Simulation summary

formula  symmetry  system  functional  remark  result
TiCoS2  P-31m  -  GGA-PBEsol  doubtful  Poisson's ratio ν$_{H}$ in the Hill approximation 0.330; longitudinal wave speed c$_{L}$ in a polycrystal 5.559 km/s; shear sound speed (polycrystalline) 2.799 km/s; Debye temperature (elastic) 390.8 K
TiSiO$_{4}$  F$\bar{4}$3m, No. 216  -  DFT-LDA  -  Poisson's ratio ν$_{H}$ in the Hill approximation 0.402; longitudinal wave speed c$_{L}$ in a polycrystal 9.047 km/s; shear sound speed (polycrystalline) 3.670 km/s; Debye temperature (elastic) 453.4 K
Ti$_{6}$PtGa intermetallic  Pm$\bar{3}$, No. 200  -  GGA-PBEsol  -  Poisson's ratio ν$_{H}$ in the Hill approximation 0.317; longitudinal wave speed c$_{L}$ in a polycrystal 5.552 km/s; shear sound speed (polycrystalline) 2.876 km/s; Debye temperature (elastic) 383.9 K
Pd7Te  Fm-3m  -  vdW-DF3-opt1  -  Poisson's ratio ν$_{H}$ in the Hill approximation 0.409; longitudinal wave speed c$_{L}$ in a polycrystal 4.389 km/s; shear sound speed (polycrystalline) 1.722 km/s; Debye temperature (elastic) 232.3 K
Ba$_{4}$Cu intermetallic  Pm$\bar{3}$m, No. 221  -  HSE06 hybrid DFT  -  Poisson's ratio ν$_{H}$ in the Hill approximation 0.243; longitudinal wave speed c$_{L}$ in a polycrystal 2.439 km/s; shear sound speed (polycrystalline) 1.422 km/s; Debye temperature (elastic) 121.7 K
TaRuPt$_{4}$ intermetallic  F$\bar{4}$3m, No. 216  -  GGA-PBEsol  -  Poisson's ratio ν$_{H}$ in the Hill approximation 0.307; longitudinal wave speed c$_{L}$ in a polycrystal 4.834 km/s; shear sound speed (polycrystalline) 2.550 km/s; Debye temperature (elastic) 338.2 K
W$_{3}$Rh intermetallic  Pm$\bar{3}$n, No. 223  -  GGA-PBEsol  -  Poisson's ratio ν$_{H}$ in the Hill approximation 0.318; longitudinal wave speed c$_{L}$ in a polycrystal 5.244 km/s; shear sound speed (polycrystalline) 2.708 km/s; Debye temperature (elastic) 364.1 K
yttrium scandium oxide Y$_{3}$ScO  Pm$\bar{3}$m, No. 221  -  r2SCAN meta-GGA  -  Poisson's ratio ν$_{H}$ in the Hill approximation 0.354
LiZrRhPb  F-43m  -  GGA-PBEsol  -  Poisson's ratio ν$_{H}$ in the Hill approximation 0.299; longitudinal wave speed c$_{L}$ in a polycrystal 4.540 km/s; shear sound speed (polycrystalline) 2.429 km/s; Debye temperature (elastic) 314.2 K
TaAu  Pmma  -  GGA-PBEsol  -  Poisson's ratio ν$_{H}$ in the Hill approximation 0.352; longitudinal wave speed c$_{L}$ in a polycrystal 4.096 km/s; shear sound speed (polycrystalline) 1.956 km/s; Debye temperature (elastic) 255.1 K
Ba2HfPdO6  Fm-3m  -  r2SCAN meta-GGA  -  Poisson's ratio ν$_{H}$ in the Hill approximation 0.246; longitudinal wave speed c$_{L}$ in a polycrystal 6.200 km/s; shear sound speed (polycrystalline) 3.600 km/s; Debye temperature (elastic) 498.5 K
Na3AgBr3I  Pm-3m  -  GGA-PBEsol  -  Poisson's ratio ν$_{H}$ in the Hill approximation 0.307; longitudinal wave speed c$_{L}$ in a polycrystal 3.128 km/s; shear sound speed (polycrystalline) 1.651 km/s; Debye temperature (elastic) 184.4 K
LiScAuTl intermetallic  F$\bar{4}$3m, No. 216  -  GGA-PBEsol  -  Poisson's ratio ν$_{H}$ in the Hill approximation 0.296; longitudinal wave speed c$_{L}$ in a polycrystal 3.708 km/s; shear sound speed (polycrystalline) 1.995 km/s; Debye temperature (elastic) 252.9 K
MoWV$_{4}$ intermetallic  F$\bar{4}$3m, No. 216  -  HISS  -  Poisson's ratio ν$_{H}$ in the Hill approximation 0.350; longitudinal wave speed c$_{L}$ in a polycrystal 6.321 km/s; shear sound speed (polycrystalline) 3.037 km/s; Debye temperature (elastic) 424.4 K
lanthanum indium sulfide La$_{3}$InS  Pm$\bar{3}$m, No. 221  -  DFT-LDA  -  Poisson's ratio ν$_{H}$ in the Hill approximation 0.297; longitudinal wave speed c$_{L}$ in a polycrystal 4.048 km/s; shear sound speed (polycrystalline) 2.174 km/s; Debye temperature (elastic) 229.3 K
cubic perovskite BaNbO3  Pm-3m  at 5 GPa  GGA-PBEsol  -  Poisson's ratio ν$_{H}$ in the Hill approximation 0.289; longitudinal wave speed c$_{L}$ in a polycrystal 7.053 km/s; shear sound speed (polycrystalline) 3.842 km/s; Debye temperature (elastic) 539.4 K